Calculated properties

r2SCAN ΔSCF on HSE06 geometries predicts that a Ga atom (bonded to 3 O at 1.82 to 1.87 Å and 1 N at 1.97 Å; bonded to the added N; 6.7 Å into the amorphous InGa3Zn2O8 from the interface) at an O vacancy with added N (charge +1; 6.7 Å into the amorphous InGa3Zn2O8 from the interface) in a stack of a-HfO2/a-InGa3Zn2O8 stack (remark: atoms' shifts narrowly missed their lab check; one small model of the interface; includes a wider rearrangement of the stack) has a Ga 2p binding energy shift with respect to the same atom without the defect of 0.12 eV.

HSE06-D3(BJ) on r2SCAN+rVV10 geometries predicts that a stack of WSe2, MoSe2 and WSe2 (bottom to top) in AbA BcB CbC stacking (sites lettered from the bottom, anions in capitals, strained to a common lattice) (remark: not checked against measurements) has an electrostatic potential offset between vacuum plateaus (top minus bottom) of -46.3 mV and a perpendicular 2D polarization P⊥ (positive from bottom to top) of -0.410 pC/m.

B2GP-PLYP-D3(BJ)//ωB97X-D3(BJ) predicts that the formation of the GaClBr⁺/Br⁻ ion pair in electron collisions with free GaClBr2 molecules (remark: not checked against measurements) has a thermochemical onset at 0 K of 8.22 eV.

r2SCAN meta-GGA predicts that CaPtIn in Pnma (r2SCAN structure, axes b < a < c) has an areal ballistic conductance for transport normal to the (111) plane of 0.508 ×10¹⁵ S/m².

RPA@PBEsol//r2SCAN+rVV10 gives SiMe3(NMe2) adsorbed on α-cristobalite SiO2(101) with 4.9 Si-CH3 per nm² (associative (non-dissociative) adsorption at 0.61 nm⁻²) (remark: not checked against measurements) an adsorption energy (negative if bound) of -0.29 eV.

PBEsol on rescaled r2SCAN geometries predicts that a free-standing 3.05 nm thick (110) film of Nb in Im-3m (13 atomic layers, 300 K, current along [1-1-1]) (remark: not checked against measurements) has a conductance per unit width in the ballistic limit (Fermi energy shifted by -0.2 eV) of 64.1 G₀/nm, a conductance per unit width in the ballistic limit (Fermi energy shifted by -0.1 eV) of 63.6 G₀/nm, a conductance per unit width in the ballistic limit (Fermi energy shifted by +0.1 eV) of 55.6 G₀/nm and a conductance per unit width in the ballistic limit (Fermi energy shifted by +0.2 eV) of 52.1 G₀/nm.

ωB97M-V/SMD//B3LYP-D4 with 12 explicit outer waters predicts that [Zn(C6H5O)(H2O)5]⁺ in aqueous solution (octahedral, singlet, ligand bound by 1 phenolic O; ligand, in any protonation state: phenolate) has a net IAO charge on the outer-sphere waters of 0.23 e.

HSE06-D3(BJ)//r2SCAN+rVV10 gives the ligand transfer F* + Ga(CH3)3 → CH3* + GaF(CH3)2, which hands CH3 to a top Hf atom (originally bonded to 5 F and 3 O) on fluorinated m-HfO2(-111) with 18.3 F/nm² (1.31 nm^2 surface supercell) (remark: r2SCAN+rVV10 missed its lab check on barriers; a lower path may exist; the starting site has a lower form; the surface is metastable, as it has a lower form) an Ea from the adsorbed state of 0.65 eV, a transition-state energy vs. reactants at infinite separation of 0.01 eV, an energy barrier of the back reaction from the adsorbed products of 0.08 eV and a max_(i<j) (Ej − Ei) along the reaction path, including desorption of 1.57 eV.